Relaxed structures from a DFT study of Al(N(CH3)2)2(iPr-amd) adsorbed on Al/Cu-terminated θ-CuAl2(101)

They can include metastable forms and reference structures, such as a clean host or a free molecule. Learned potentials proposed many of the starting structures, and made any amorphous part.

A slab (Al65C12Cu32H29N4), relaxed in rev-vdW-DF2 with the first 40 atoms held:
142
Lattice="14.366 0 0 -5.9777 13.0633 0 0 0 27.5" pbc="T T F"
Al 4.841 0.175 6
Al 9.481 1.808 6
Al -0.245 3.441 6
Al 4.395 5.074 6
Al 9.035 6.707 6
Al -0.691 8.339 6
Al 3.949 9.972 6
Al 8.589 11.605 6
Cu 0.677 1.055 6.348
Cu 5.317 2.688 6.348
Cu 9.958 4.321 6.348
Cu 0.232 5.954 6.348
Cu 4.872 7.587 6.348
Cu 9.512 9.22 6.348
Cu -0.214 10.852 6.348
Cu 4.426 12.485 6.348
Al 12.49 0.901 6.696
Al 2.764 2.534 6.696
Al 7.404 4.167 6.696
Al -2.322 5.8 6.696
Al 2.318 7.433 6.696
Al 6.958 9.066 6.696
Al -2.768 10.699 6.696
Al 1.872 12.332 6.696
Al 7.045 1.556 7.896
Al 11.685 3.189 7.896
Al 1.959 4.822 7.896
Al 6.599 6.455 7.896
Al -3.127 8.088 7.896
Al 1.513 9.721 7.896
Al 6.153 11.353 7.896
Al -3.573 12.986 7.896
Cu 4.492 1.402 8.244
Cu 9.132 3.035 8.244
Cu -0.594 4.668 8.244
Cu 4.046 6.301 8.244
Cu 8.686 7.934 8.244
Cu -1.04 9.567 8.244
Cu 3.6 11.2 8.244
Cu 8.24 12.833 8.244
Al 10.011 0.645 8.578
Al 0.299 2.289 8.59
Al 4.947 3.911 8.583
Al 9.588 5.531 8.594
Al -0.136 7.186 8.579
Al 4.505 8.808 8.582
Al 9.146 10.442 8.59
Al -0.578 12.08 8.583
Al 12.465 0.83 9.706
Al -2.346 5.809 9.73
Al 2.286 7.398 9.72
Al -2.767 10.66 9.742
Al 2.74 2.494 9.755
Al 7.373 4.109 9.768
Al 6.936 9.015 9.751
Al 1.844 12.278 9.764
Cu 3.632 0.103 10.149
Cu 3.159 4.99 10.114
Cu 7.82 6.622 10.138
Cu 2.74 9.893 10.137
Cu 7.378 11.517 10.141
Cu 8.257 1.727 10.151
Cu -1.45 3.416 10.201
Cu -1.863 8.243 10.175
Al 5.704 1.529 10.514
Al 10.34 3.146 10.521
Al 5.269 6.404 10.489
Al 9.918 8.057 10.476
Al 4.828 11.305 10.502
Al -4.892 12.937 10.504
Al 0.185 9.617 10.563
Al 0.53 5 10.668
Al 9.938 0.554 11.639
Al 0.271 2.227 11.553
Al 9.514 5.504 11.604
Al 4.431 8.733 11.638
Al 9.057 10.384 11.645
Al -0.656 11.993 11.635
Al 4.854 3.862 11.661
Cu 12.071 1.896 11.912
Cu 7.411 0.343 12.042
Cu 2.327 3.651 12.022
Cu 6.981 5.238 12.036
Cu 1.932 8.527 12.022
Cu 6.537 10.127 12.035
Cu -3.187 11.789 12.034
Cu -2.777 6.918 12.059
Al 2.539 6.184 12.246
Al 2.753 1.244 12.341
Al 12.05 4.545 12.294
Al -0.248 7.223 12.303
Al 6.934 7.736 12.3
Al -2.801 9.398 12.264
Al 1.89 11.02 12.343
Al 6.491 12.609 12.347
Al 7.366 2.843 12.355
H 9.482 7.772 14.095
H -0.149 3.865 14.314
N 12.15 4.403 14.273
H 10.021 4.454 14.436
N -0.4 7.261 14.364
H -1.358 9.172 14.429
H 13.091 2.51 14.544
H 10.738 2.822 14.549
Al -2.109 6.349 14.644
H 0.923 5.611 14.692
H 0.411 9.213 14.655
C -1.1 3.573 14.787
C 10.874 3.881 14.832
H 1.67 7.215 14.854
C -0.506 8.645 14.89
C 0.753 6.635 15.053
H 8.626 9.803 15.1
H 7.364 7.538 15.235
C 9.509 7.826 15.202
H -3.963 9.817 15.169
H 8.282 6.035 15.443
N 10.763 7.151 15.545
C 9.503 9.318 15.558
C 8.258 7.103 15.71
H -1.008 3.672 15.88
H 10.876 3.962 15.933
H -0.656 8.633 15.985
H 0.589 6.612 16.141
H 9.453 9.496 16.643
N -1.993 6.186 16.691
C 11.205 6.823 16.774
H 8.126 7.193 16.797
H -0.372 5.129 17.334
C -1.212 5.658 17.813
H 11.979 3.827 18.013
C 10.45 7.108 18.044
H 9.873 8.033 17.96
H -0.05 7.491 18.082
H 9.743 6.288 18.241
C -1.946 4.604 18.654
C -0.575 6.744 18.695
H -3.243 7.188 18.901
H -1.237 4.115 19.339
H 11.616 5.038 19.265
H -1.312 7.276 19.312
H 0.158 6.288 19.377

A slab (Al65C12Cu32H29N4), relaxed in rev-vdW-DF2 with the first 40 atoms held:
142
Lattice="14.366 0 0 -5.9777 13.0633 0 0 0 27.5" pbc="T T F"
Al 4.841 0.175 6
Al 9.481 1.808 6
Al -0.245 3.441 6
Al 4.395 5.074 6
Al 9.035 6.707 6
Al -0.691 8.339 6
Al 3.949 9.972 6
Al 8.589 11.605 6
Cu 0.677 1.055 6.348
Cu 5.317 2.688 6.348
Cu 9.958 4.321 6.348
Cu 0.232 5.954 6.348
Cu 4.872 7.587 6.348
Cu 9.512 9.22 6.348
Cu -0.214 10.852 6.348
Cu 4.426 12.485 6.348
Al 12.49 0.901 6.696
Al 2.764 2.534 6.696
Al 7.404 4.167 6.696
Al -2.322 5.8 6.696
Al 2.318 7.433 6.696
Al 6.958 9.066 6.696
Al -2.768 10.699 6.696
Al 1.872 12.332 6.696
Al 7.045 1.556 7.896
Al 11.685 3.189 7.896
Al 1.959 4.822 7.896
Al 6.599 6.455 7.896
Al -3.127 8.088 7.896
Al 1.513 9.721 7.896
Al 6.153 11.353 7.896
Al -3.573 12.986 7.896
Cu 4.492 1.402 8.244
Cu 9.132 3.035 8.244
Cu -0.594 4.668 8.244
Cu 4.046 6.301 8.244
Cu 8.686 7.934 8.244
Cu -1.04 9.567 8.244
Cu 3.6 11.2 8.244
Cu 8.24 12.833 8.244
Al 10.039 0.645 8.589
Al 0.314 2.282 8.583
Al 4.924 3.91 8.577
Al 9.577 5.556 8.588
Al -0.139 7.177 8.582
Al 4.503 8.796 8.596
Al 9.143 10.451 8.579
Al -0.583 12.074 8.581
Al 12.49 0.862 9.743
Al 7.379 4.097 9.705
Al 6.934 9.074 9.734
Al -2.802 10.664 9.72
Al 1.85 12.281 9.746
Al 2.736 2.48 9.765
Al -2.346 5.759 9.752
Al 2.287 7.374 9.766
Cu 3.63 0.096 10.138
Cu 8.269 1.72 10.14
Cu -1.453 3.368 10.149
Cu -1.926 8.255 10.113
Cu 2.735 9.888 10.139
Cu 3.171 4.992 10.152
Cu 7.829 6.688 10.208
Cu 7.415 11.509 10.173
Al 5.717 1.509 10.501
Al 10.368 3.134 10.502
Al 0.618 4.794 10.515
Al 5.254 6.412 10.52
Al 0.18 9.67 10.486
Al 4.835 11.32 10.48
Al -4.904 12.883 10.564
Al 9.811 8.269 10.666
Al 9.556 5.489 11.535
Al 9.953 0.584 11.638
Al 0.235 2.196 11.635
Al 4.851 3.82 11.639
Al 4.426 8.766 11.61
Al -0.661 11.999 11.638
Al -0.232 7.127 11.66
Cu 6.982 5.164 11.911
Cu 7.427 0.331 12.031
Cu 12.072 1.992 12.035
Cu 2.325 3.609 12.042
Cu -2.758 6.916 12.018
Cu 1.892 8.503 12.031
Cu -3.16 11.792 12.025
Cu 6.509 10.184 12.064
Al -2.544 9.45 12.243
Al 2.779 1.222 12.344
Al 7.381 2.813 12.345
Al 12.032 4.511 12.34
Al 6.945 7.811 12.309
Al 9.03 10.486 12.315
Al 1.836 11.004 12.287
Al 6.491 12.667 12.266
Al 2.284 6.11 12.355
H 4.407 10.906 14.022
H 9.204 7.172 14.142
N 7.13 7.661 14.289
H 8.131 5.788 14.438
N 8.889 10.512 14.386
H 7.91 12.412 14.473
H 5.798 6.024 14.613
H 5.016 7.628 14.576
H 10.257 8.889 14.642
H -4.681 12.474 14.65
C 8.305 6.849 14.69
Al 7.199 9.592 14.682
C 5.91 7.08 14.912
H -3.412 10.503 14.896
C 8.781 11.898 14.913
H 3.394 12.882 14.959
C -4.313 9.887 15.055
C 4.391 10.967 15.128
H 5.16 13.006 15.115
H 2.259 10.579 15.169
H 3.246 9.111 15.25
N 5.672 10.374 15.524
C 4.274 12.458 15.468
C 3.179 10.153 15.598
H 8.49 6.929 15.769
H 5.975 7.139 16.012
H 8.664 11.888 16.011
H 9.875 9.796 16.135
H 4.159 12.649 16.545
H 3.063 10.149 16.691
N 7.266 9.513 16.801
C 6.091 10.141 16.78
H 9.569 8.029 17.366
H 8.127 7.094 17.849
H 4.48 11.163 17.804
C 5.331 10.519 18.024
H -4.721 10.578 17.988
C 8.743 7.971 18.089
C 7.905 9.248 18.099
H 4.956 9.611 18.522
C 8.74 10.439 18.597
H 8.169 11.378 18.562
H 5.984 11.037 18.738
H 7.107 9.078 18.845
H 9.183 7.811 19.085
H 9.06 10.271 19.637

A slab (Al65C12Cu32H29N4), relaxed in rev-vdW-DF2 with the first 40 atoms held:
142
Lattice="14.366 0 0 -5.9777 13.0633 0 0 0 27.5" pbc="T T F"
Al 4.841 0.175 6
Al 9.481 1.808 6
Al -0.245 3.441 6
Al 4.395 5.074 6
Al 9.035 6.707 6
Al -0.691 8.339 6
Al 3.949 9.972 6
Al 8.589 11.605 6
Cu 0.677 1.055 6.348
Cu 5.317 2.688 6.348
Cu 9.958 4.321 6.348
Cu 0.232 5.954 6.348
Cu 4.872 7.587 6.348
Cu 9.512 9.22 6.348
Cu -0.214 10.852 6.348
Cu 4.426 12.485 6.348
Al 12.49 0.901 6.696
Al 2.764 2.534 6.696
Al 7.404 4.167 6.696
Al -2.322 5.8 6.696
Al 2.318 7.433 6.696
Al 6.958 9.066 6.696
Al -2.768 10.699 6.696
Al 1.872 12.332 6.696
Al 7.045 1.556 7.896
Al 11.685 3.189 7.896
Al 1.959 4.822 7.896
Al 6.599 6.455 7.896
Al -3.127 8.088 7.896
Al 1.513 9.721 7.896
Al 6.153 11.353 7.896
Al -3.573 12.986 7.896
Cu 4.492 1.402 8.244
Cu 9.132 3.035 8.244
Cu -0.594 4.668 8.244
Cu 4.046 6.301 8.244
Cu 8.686 7.934 8.244
Cu -1.04 9.567 8.244
Cu 3.6 11.2 8.244
Cu 8.24 12.833 8.244
Al 10.01 0.645 8.577
Al 0.299 2.289 8.588
Al 4.948 3.911 8.583
Al 9.586 5.53 8.595
Al -0.135 7.185 8.579
Al 4.503 8.807 8.583
Al 9.144 10.441 8.59
Al -0.577 12.08 8.583
Al 12.465 0.828 9.703
Al -2.348 5.81 9.725
Al 2.284 7.397 9.722
Al -2.769 10.662 9.738
Al 2.74 2.494 9.754
Al 7.373 4.108 9.768
Al 6.936 9.013 9.75
Al 1.845 12.275 9.766
Cu 3.632 0.103 10.148
Cu 3.16 4.989 10.114
Cu 7.822 6.621 10.139
Cu 2.738 9.89 10.14
Cu 7.378 11.515 10.142
Cu 8.257 1.726 10.152
Cu -1.448 3.415 10.199
Cu -1.866 8.241 10.17
Al 5.704 1.528 10.515
Al 10.342 3.148 10.523
Al 5.27 6.402 10.489
Al 9.921 8.056 10.48
Al 4.827 11.3 10.503
Al -4.891 12.932 10.503
Al 0.181 9.617 10.563
Al 0.529 5.003 10.667
Al 0.275 2.224 11.542
Al 9.939 0.552 11.635
Al 9.522 5.502 11.607
Al 4.425 8.728 11.641
Al 9.061 10.381 11.646
Al -0.659 11.993 11.636
Al 4.855 3.861 11.661
Cu 12.073 1.893 11.906
Cu 7.412 0.341 12.042
Cu 2.327 3.651 12.021
Cu 6.984 5.236 12.035
Cu 1.919 8.522 12.026
Cu 6.537 10.124 12.035
Cu -3.187 11.791 12.034
Cu -2.773 6.919 12.065
Al 2.537 6.181 12.247
Al 2.754 1.245 12.341
Al 12.08 4.555 12.286
Al -0.259 7.221 12.331
Al 6.932 7.735 12.297
Al -2.778 9.406 12.254
Al 1.882 11.015 12.346
Al 6.489 12.607 12.346
Al 7.368 2.841 12.355
H 9.63 7.844 14.084
H -0.095 3.858 14.239
N 12.2 4.372 14.265
H 10.07 4.386 14.423
N -0.404 7.249 14.405
H 13.168 2.489 14.5
H 10.812 2.764 14.494
H -1.427 9.126 14.49
C -1.027 3.553 14.741
H 0.965 5.639 14.745
Al -2.072 6.287 14.695
H 0.346 9.228 14.669
C 10.93 3.815 14.81
H 1.681 7.265 14.815
C -0.546 8.631 14.93
C 0.786 6.673 15.071
H 8.78 9.868 15.079
H 7.462 7.66 15.223
C 9.618 7.876 15.192
H -3.817 9.849 15.235
H 8.334 6.115 15.26
C 8.345 7.149 15.637
N 10.839 7.156 15.568
C 9.623 9.361 15.574
H -0.898 3.652 15.83
H 10.925 3.866 15.909
H -0.662 8.615 16.029
H 0.654 6.693 16.16
H 8.227 7.121 16.73
H 9.523 9.529 16.657
N -2.018 6.103 16.809
C -3.129 6.841 16.814
H 0.319 4.677 17.313
H 12.399 3.401 17.701
H 9.711 7.959 17.866
C -0.041 5.311 18.136
C -1.553 5.518 18.078
H 0.5 6.266 18.104
C 10.543 7.286 18.073
H 10.998 4.304 18.318
C 12.09 4.198 18.393
H 10.162 6.423 18.636
H -3.108 7.812 18.723
H -1.795 6.221 18.895
H 0.221 4.812 19.08
H 12.332 3.867 19.415

A slab (Al65C12Cu32H29N4), relaxed in rev-vdW-DF2 with the first 40 atoms held:
142
Lattice="14.366 0 0 -5.9777 13.0633 0 0 0 27.5" pbc="T T F"
Al 4.841 0.175 6
Al 9.481 1.808 6
Al -0.245 3.441 6
Al 4.395 5.074 6
Al 9.035 6.707 6
Al -0.691 8.339 6
Al 3.949 9.972 6
Al 8.589 11.605 6
Cu 0.677 1.055 6.348
Cu 5.317 2.688 6.348
Cu 9.958 4.321 6.348
Cu 0.232 5.954 6.348
Cu 4.872 7.587 6.348
Cu 9.512 9.22 6.348
Cu -0.214 10.852 6.348
Cu 4.426 12.485 6.348
Al 12.49 0.901 6.696
Al 2.764 2.534 6.696
Al 7.404 4.167 6.696
Al -2.322 5.8 6.696
Al 2.318 7.433 6.696
Al 6.958 9.066 6.696
Al -2.768 10.699 6.696
Al 1.872 12.332 6.696
Al 7.045 1.556 7.896
Al 11.685 3.189 7.896
Al 1.959 4.822 7.896
Al 6.599 6.455 7.896
Al -3.127 8.088 7.896
Al 1.513 9.721 7.896
Al 6.153 11.353 7.896
Al -3.573 12.986 7.896
Cu 4.492 1.402 8.244
Cu 9.132 3.035 8.244
Cu -0.594 4.668 8.244
Cu 4.046 6.301 8.244
Cu 8.686 7.934 8.244
Cu -1.04 9.567 8.244
Cu 3.6 11.2 8.244
Cu 8.24 12.833 8.244
Al 10.041 0.65 8.591
Al 0.299 2.264 8.598
Al 4.951 3.906 8.585
Al 9.607 5.551 8.581
Al -0.143 7.175 8.584
Al 4.513 8.808 8.581
Al 9.145 10.451 8.584
Al -0.6 12.085 8.569
Al 2.713 2.496 9.743
Al 7.387 4.141 9.743
Al 2.306 7.38 9.742
Al -2.782 10.648 9.739
Al 1.858 12.263 9.705
Al 12.476 0.851 9.769
Al -2.336 5.739 9.774
Al 6.945 9.024 9.763
Cu 3.203 4.987 10.133
Cu 7.83 6.63 10.132
Cu -1.905 8.25 10.149
Cu 2.753 9.878 10.138
Cu 7.39 11.527 10.143
Cu 3.644 0.142 10.206
Cu 8.287 1.766 10.212
Cu -1.441 3.353 10.153
Al 5.755 1.575 10.452
Al 10.388 3.167 10.512
Al 0.648 4.751 10.501
Al 5.271 6.46 10.489
Al 9.909 8.055 10.521
Al 0.214 9.607 10.492
Al 4.842 11.303 10.509
Al -4.877 12.991 10.538
Al -0.612 11.948 11.512
Al 10.015 0.57 11.593
Al -0.22 7.076 11.648
Al 9.083 10.4 11.646
Al 0.319 2.203 11.679
Al 4.867 3.938 11.722
Al 9.502 5.473 11.657
Al 4.438 8.757 11.663
Cu 7.435 0.282 11.922
Cu 2.376 3.593 12.031
Cu 6.973 5.27 11.999
Cu -2.75 6.87 12.043
Cu 1.912 8.481 12.034
Cu 6.554 10.147 12.041
Cu -3.153 11.765 11.979
Cu 12.108 1.98 12.054
Al 2.293 6.09 12.274
Al 6.98 7.756 12.331
Al -2.773 9.376 12.346
Al 1.876 10.974 12.317
Al 6.548 12.649 12.347
Al 3.646 1.494 12.399
Al 7.341 2.876 12.404
Al 12.053 4.481 12.353
H 4.293 5.547 14.239
H -0.387 12.779 14.298
N 4.17 1.31 14.404
H 7.672 0.537 14.49
H 9.137 1.54 14.512
N 7.317 2.652 14.451
H -2.074 12.253 14.492
H 7.478 4.772 14.681
H 2.145 0.784 14.841
H 2.462 2.537 14.798
H 9.02 3.892 14.8
C -1.337 13.016 14.8
C 8.103 1.467 14.892
Al 5.454 2.631 14.983
C 2.874 1.567 15.111
C 7.951 3.857 15.067
H 4.853 7.665 15.243
C 4.297 5.583 15.346
H 2.462 6.731 15.341
H 2.207 4.977 15.432
H 6.241 6.571 15.371
N 4.81 4.261 15.731
C 5.216 6.746 15.729
C 2.846 5.8 15.786
H -1.202 12.949 15.892
H 8.142 1.415 15.988
H 3.017 1.554 16.203
H 7.861 3.821 16.167
H 5.251 6.933 16.812
H 2.738 5.881 16.878
N 5.473 2.542 16.963
C 4.998 3.8 16.976
H 6.61 0.067 17.293
H 4.062 0.281 17.931
H 7.731 1.266 17.994
H 4.37 5.568 18.048
C 6.761 0.77 18.127
C 5.625 1.785 18.211
C 4.755 4.567 18.244
C 4.317 1.094 18.627
H 3.473 1.798 18.648
H 5.698 4.661 18.805
H 4.042 4.033 18.887
H 5.892 2.496 19.013
H 6.806 0.184 19.056
H 4.422 0.656 19.631
